Calculations on Li(C) in C (Fd-3m) (charge 0, spin 3/2, about C3v symmetry, nucleus: C with 4 C at 1.53 to 1.55 Å, 5.3 Å from the atom with the most spin, mean of 3 alike) with r²SCAN on HSE06 geometries yield a Voronoi spin population of the atom of 0.036 electrons.

Calculations on a near-interface V_C at SiO2/4H-SiC(1-100) (4-fold Si-coordinated site in 4H-SiC, 1.2 Å away from interface 2) with r2SCAN (remark: one site in one model; not converged with the cell's size; the same calculation in HSE06 missed its lab check) yield an effective electron correlation energy, U_eff, of the defect in charge state +1 of 0.04 eV.

Calculations on a Ga-site vacancy close to the interface of SiO2 on the polar GaN faces (GaN (0001) Ga-face against SiO2, interface 1, 6.0 Å into GaN, site bonded to 4 N) with HSE06 (remark: one site in one model; a metastable level; the defect moves or rebonds away from this site; this method missed its lab check) yield an E_T,vert(+2→+1) − E_V(GaN) of 2.00 eV, a reorganization energy in the final charge state, q = +2 → +1 of 0.94 eV, an E_T,vert(+1→+2) − E_V(GaN) of 0.26 eV, a reorganization energy in the final charge state, q = +1 → +2 of 0.80 eV and a ΔQ (+2/+1) of 2.0 amu^½ Å.

Calculations on the cleavage of SiH3Cl* into SiH3* and Cl* on the (100) face of Co/Si-terminated CoSi predosed with 1.3 iPr-amd per square nanometre (1.56 nm² cell, iPr-amd: N,N'-diisopropylacetamidinate) with optB88-vdW//rev-vdW-DF2 (remark: the same calculation in rev-vdW-DF2 missed its lab check on clean surfaces' barriers; the barrier may be too high, as the path starts above the reactants' lowest state) yield a reverse barrier referenced to the products adsorbed separately of 0.75 eV and an apparent activation barrier, referenced to the gas-phase reactant of -1.00 eV.

Calculations on the N(O)–N(O) center in MgO (Fm-3m) (C2v-symmetric defect, net charge +3) with RPBE at r²SCAN's lattice yield a N–N bond length at the defect of 1.207 Å.

With ωB97M-V/SMD//B3LYP-D4, we obtain for the transition state in the aqueous cleavage of the Ge-H bond of Ge(GeH3)3-H (a cluster model of germanium) by HF with H3O⁺ (3 further explicit waters, etchant at 1 mol/L, its parts already together, direct path with no adduct; at this point: Ge-F forms, Ge-H breaks and 3 H transfers) a bond order (Wiberg) of the Ge–H linkage to the departing fragment of 0.36, a q_IAO(central Ge) of 0.23 e, an IAO charge q(H) of the leaving atom of -0.09 e and a Wiberg index of the developing Ge···F bond of 0.15.

Calculations on an O atom (bonded to 2 In and 2 Zn; 3.13 Å from the defect) (the higher in shift of 2 such) at an O vacancy holding one H (charge +1; as H on metal; the missing O was bonded to 1 In and 3 Zn; nearest metals Zn at 1.8 Å, Zn at 2.0 Å, In at 2.4 Å, Zn at 2.5 Å and Zn at 3.0 Å) in amorphous In-Zn-O with In:Zn = 1:3 with r2SCAN (remark: not checked against measurements; a learned potential made the glass; without the cell's charged background, about 0.2 eV higher per unit of positive charge; with the core hole its sign may differ) yield an O 1s binding energy shift in the initial-state approximation, relative to the O mean in the pristine film of 0.27 eV and an O 1s binding energy shift in the initial-state approximation, relative to the same atom without the defect of 0.03 eV.

Calculations on the removal of one surface atom as TiBr4(g) on otherwise bare anatase TiO2(001) slab carrying 5.5 adsorbed HBr per nm² (A = 1.28 nm² per surface cell) with RPBE//r²SCAN+rVV10 (remark: not checked against measurements; a rebuilt layer, which a real surface needn't reach; an upper bound; the starting surface has a lower form) yield an energy cost of removal at the easiest site found, with any ligands abstracted from the surface of 0.19 eV.

With PBE0-D3(BJ)/SMD//B3LYP-D4, we obtain for the aqueous reaction SiF3(SiH2PH2) + H2O → SiF3(OH) + SiH3(PH2) (undissociated molecules at 1 mol/L in pure water, no explicit solvent) (remark: checked against only a few measurements) a reaction Gibbs energy Δ_rG at 25 °C of -100.6 kJ/mol.

Calculations on an O atom (bonded to 1 H at 0.98 Å and 2 Al at 1.80 to 1.86 Å; bonded to the added H; 3.1 Å into the amorphous Al2O3 from the interface) at an O vacancy with added H (charge +3; 3.7 Å into the amorphous Al2O3 from the interface) in a stack of a-Al2O3/a-InGaZn4O7 stack with r²SCAN ΔSCF on HSE06 geometries (remark: atoms' shifts narrowly missed their lab check; one small model of the interface; includes a wider rearrangement of the stack; atoms move off their sites; the passivant doesn't stay bonded at the defect; a lower structure may be missing) yield an O 1s core-level shift relative to the same atom in the defect-free structure of 2.83 eV.

Calculations on the W(Hf)–Va(Hf) center in ordered Hf0.5Zr0.5O2 (Pc) (polar orthorhombic phase, Hf and Zr in alternate (001) planes, charge -1, spin 1/2, about C1 symmetry, nucleus: Zr with 7 O at 2.01 to 2.28 Å, 2.15 Å from the atom with the most spin) with DD-PBE0 on HSE06 geometries (remark: this charge is never the stable one; the isotropic part lacks core polarization) yield a ⁹¹Zr dipolar hyperfine term T (A∥ = a_iso + 2T) of -1.10 MHz.

Calculations on Hf on Ga's site in zinc-blende GaP (F-43m) (net spin 1 μB at charge 0 and 2 μB at charge -1) with HISS (remark: such values missed their lab check) yield a PL band width W(0 K) for hole capture by the -1 state of 0.11 eV.

With HSE06-D3(BJ)//r²SCAN+rVV10 with a ωB97M-V cluster correction, we obtain for the etch step (*O)3Si(OH) + HF(g) + NH3(g) → (*O)2SiF(OH) + *OH + NH3(g) (HF breaking the Si-O back bond, with NH3 as the proton's relay) on (10-10) α-quartz SiO2 bearing 7.6 vicinal OH groups per nm² (1.31 nm² slab model) (remark: not checked against measurements; a proton is already shared or passed in the adsorbed state) a combined adsorption energy E_ads of both molecules in the pre-reaction complex (negative if favourable) of -1.63 eV.

Calculations on HBr adsorbed on bare Ni(100) (coverage 1.04 per nm², reacted: split into Br (on Ni) and H (on Ni), 1 Br-H bond opened) with rev-vdW-DF2 (remark: the same calculation in r2SCAN+rVV10 missed its lab check; other products may be lower) yield an energy change on reactive adsorption of the gas-phase molecule (negative if exothermic) of -2.48 eV.

Calculations on 2C_Se (adjacent sites, opposite Se planes) in freestanding 1L 2H-WSe2 with r²SCAN+rVV10 (remark: such values missed their lab check) yield a (0/+) charge transition level above the VBM of -0.27 eV, a (0/+) charge transition level below the CBM of 1.97 eV, an absolute (+1/0) transition level (vacuum level = 0) of -5.61 eV, a (-/0) charge transition level above the VBM of 0.71 eV, a (-/0) charge transition level below the CBM of 0.99 eV and an absolute (0/-1) transition level (vacuum level = 0) of -4.63 eV.

With RPBE on r²SCAN geometries, we obtain for Hf migration by the vacancy mechanism in W2C (P-31m) (on W's site, paired with a vacancy of W) (remark: not checked against measurements; activation energies built on it missed their lab check) a migration barrier within the (001) plane of 3.04 eV, an upper bound on the migration barrier for three-dimensional diffusion of 3.19 eV and a highest transition-state energy among the impurity hops, referenced to the ground-state impurity–vacancy complex of 2.78 eV.

Calculations on the 8-formula-unit perovskite SrZrO3 cell containing 2 H in interstitial positions and 1 vacant Sr site (lowest-energy configuration found, zero stress, space group Pm, pseudocubic axes a ≤ b ≤ c, single-domain response at 0 K and constant strain) with PBEsol (remark: not checked against measurements; the cell is polar, so this may be a frozen ferroelectric's response) yield an effective k value along b over ±1 MV/cm of 35.4, a P_ind along b at 1 MV/cm of 3.05 μC/cm2 and a dielectric energy density at an applied field of 1 MV/cm in the b direction of 1.52 J/cm³.

With r²SCAN+rVV10, we obtain for a short-circuited TiN(111)/Hf0.5Zr0.5O2(001)/TiN(111) capacitor with a polar Pca2_1 film and Ti-terminated electrodes (8 cation planes thick, ordered alloy, rock-salt TiN strained to fit the film, abrupt single-domain model, polarization counted from cubic fluorite, polarized from bottom to top, with one O vacancy between cation planes 5 and 6 from the bottom, on a site that is threefold in the bulk, one per 79 Å², neutral cell) (remark: not checked against measurements; the film became distorted at an interface) a shortest vacancy–Zr distance after geometry optimization of 2.03 Å, a shortest vacancy–O distance after geometry optimization of 2.44 Å and a shortest vacancy–Hf distance after geometry optimization of 2.17 Å.

Calculations on interstitial O near the interface of amorphous HfO2 on amorphous InGaZn4O7 (0.5 Å into the amorphous InGaZn4O7 from interface 1, bonded to 1 Ga + 1 In + 2 Zn at charge 0, bonded to 1 Ga + 1 In + 2 Zn at charge -2) with HISS (remark: one site in one model; shallow levels aren't counted; includes a wider rearrangement of the stack; the defect moves or rebonds away from this site) yield a stable charge state at the a-InGaZn4O7 VBM of 0.00 e and an equilibrium defect charge in the n-type limit, E_F = E_C of amorphous InGaZn4O7 of -2 e.

Calculations on the reactant complex of the gas-phase ligand exchange Nb(C2H5)F4 + Zn(C2H5)2 → Nb(C2H5)2F3 + Zn(C2H5)F (singlet) with PBE0-D3(BJ)//ωB97X-D3(BJ) (remark: not checked against measurements) yield a ΔH_298 with respect to the isolated reactants of -13.6 kJ/mol.

Calculations on a regular Al-O bond near the interface of amorphous Al2O3 on monolayer WSe2 (1.8 Å into the amorphous Al2O3 from interface 1, total charge 0, reaction: among the atoms of Al-O + HF, a step that breaks Al-O and O-H and forms Al-F and O-H) with r²SCAN+rVV10 (remark: one path at one site in one model; may include a change elsewhere in the stack; not checked against measurements) yield an energy difference between final and initial states, E_f − E_i of 0.57 eV.

Calculations on SiH2I adsorbed on Si-terminated PtSi(011) (axes b < a < c) precovered with 4.4 PF3 per nm² (1.58 nm² cell) with rev-vdW-DF2 (remark: the surface itself rearranges; the layer rearranges into a higher form than its reference, and a lower one may exist; an adsorbed state may be short-lived; the layer has a lower arrangement that the search missed; the search may have missed a lower arrangement of the layer) yield a net QTAIM charge on the adsorbate of 0.12 e, an adsorption-induced work function shift Δφ of 0.14 eV and a wavenumber of the stiffest harmonic adsorbate mode of 2231 cm-1.

Calculations on a bilayer of GaSe-type GaInS2 (S-Ga-In-S from the bottom) on PtSe2 in AbC CaaC stacking (bottom-up stacking notation, uppercase anions, strained into a commensurate 1×1 cell) with HSE06-D3(BJ) on r²SCAN+rVV10 geometries (remark: not checked against measurements; sensitive to the layer spacing, which this method didn't relax) yield an energy relative to AbC AbbA stacking of 137.90 meV per unit cell.

Calculations on an adlayer of MeCp on Si-terminated HfSi(210) (axes b < c < a) (lateral cell area: 2.14 nm²) with rev-vdW-DF2 (remark: the surface itself rearranges) yield a φ (coverage 3.7 nm⁻²) of 3.62 eV and an average Bader charge per adsorbate at a coverage of 3.7 nm⁻² of -0.58 e.